compound; system; functional; remark; a_iso(¹¹⁵In) [MHz]; principal value of A(¹¹⁵In) with the smallest magnitude [MHz]; A_mid(¹¹⁵In) (hyperfine principal value of intermediate magnitude) [MHz]; ¹¹⁵In hyperfine coupling tensor principal component (largest in magnitude) [MHz]
underdense amorphous InGaZnO4 of density 4.75 g/cm³; "In atom (neighbours O at 2.12, 2.13, 2.18 and 2.32 Å; nearest metal Ga at 2.97 Å; 1.69 Å from the defect) with the most spin in its sphere at an O vacancy with one H 3.1 Å away (charge 0; as H on metal; the missing O was bonded to 1 In, 1 Ga and 1 Zn; the metals nearest to the vacant site are In at 1.7 Å, Zn at 2.2 Å, Zn at 3.2 Å, In at 3.4 Å and Ga at 3.4 Å)"; DFT (r2SCAN); "not checked against measurements; a learned potential made the glass; this method's Ga and In couplings were 30 to 70% too small in two measured radicals; the isotropic part lacks core polarization; this form is never the stable one in HSE06"; 5536; 5439; 5442; 5727